DFT results

We ran SevenNet-0 (machine-learned potential) on Fe3Al2Ge (space group P63/mmc) and found that its GH is 55.47 GPa, its VRH-averaged elastic modulus E is 150.5 GPa, its elastic stiffness c11 is 259.8 GPa, its elastic stiffness c12 is 155.9 GPa, its elastic stiffness c13 is 114.3 GPa and its elastic stiffness c33 is 288.9 GPa.
We ran HSE06 on a (110)-oriented film of TaPd₂Zn (about 8 Å thick, with platinum in place of the outermost palladium) and found that its work function is 4.76 eV.
We ran LDA on a tellurium atom occupying a sulfur lattice site (site 2 of 6) in MgCd₅S₆ (space group P3m1) (site fraction 1/18) and found that its calculated largest energy gap near the Fermi level is 0.781 eV and its calculated E_gap (HOMO-LUMO) is 0.781 eV.
When the (001) surface of ordered Zr₀.₅Ti₀.₅O₂ (space group P2₁) (film 10.2 angstroms in thickness) is calculated with PET-OMat-S (machine-learned potential), the E_surf is 2.18 J/m^2.
We ran r2SCAN on a neutral missing rhodium atom in RhPt₂B (space group Pmmn) (periodic cell with 32 atoms) and found that its average nearest-neighbor outward relaxation at the defect site is 0.059 angstrom and its largest host-atom relaxation distance is 0.135 angstrom.
We ran HISS on the (110) surface of ordered Cd₀.₅Zn₀.₅S (space group Pna2₁) (film 10.3 angstroms in thickness) and found that its ionisation energy is 6.87 eV.
When a (110)-oriented film of MoRu₃Si₂ (≈8-Å-thick layer with the outermost Ru substituted by Ni, indices in the ordered crystal's lattice basis) is calculated with PBEsol, the D(E) averaged from about 0.2 eV below to about 0.2 eV above EF is 0.431 states/eV per atom.
When NiAu₄Cu₃Sn₄ (space group Pmmm) is calculated with HSE06, the D(E) averaged from about 0.4 eV below to about 0.4 eV above EF is 0.285 states/eV per atom.
When Mn₄Pt₂CuAg (space group C222) is calculated with HISS (remark: not the ground state), the magnetic moment is 2.31 μB per atom.
When Sr₃MgAl₈ (space group R3m) is calculated with PBEsol (remark: doubtful), the D(E) averaged from about 0.4 eV below to about 0.4 eV above EF is 0.551 states/eV per atom.
We ran AM05 on a boron atom occupying a nitrogen lattice site (next to 3 Hf and 3 Zr) in HfZrNbN₂ (space group R3m) (25% B doping) and found that its D(E) averaged from about 0.4 eV below to about 0.4 eV above EF is 0.487 states/eV per atom.
When the (110) surface of fluorite PaO₂ (film 9.5 angstroms in thickness) is calculated with HSE06, the work function is 2.36 eV.
We ran r2SCAN+SOC on a neutral Nb vacancy (site 4 of 4) in TiNb4TaC6 (space group P1) (36-atom cell) and found that its D(E) averaged from about 0.4 eV below to about 0.4 eV above EF is 0.288 states/eV per atom.
We ran HSE12 on a (101̄0)-oriented film of Mg₃Y₂Au₄ (≈8-Å-thick layer with the outermost Au substituted by Cu, indices in the ordered crystal's lattice basis) and found that its D(E) averaged from about 0.2 eV below to about 0.2 eV above EF is 0.350 states/eV per atom.
When Ba3CaRu2O8Cl (space group P1) (far pair) is calculated with r2SCAN, the d_min(Cl–Cl) is 5.196 angstrom.
When the (001) surface of NbGe (space group P2₁3) (film 10.2 angstroms in thickness) is calculated with PET-OMAD-S (machine-learned potential), the E_surf is 1.92 J/m^2.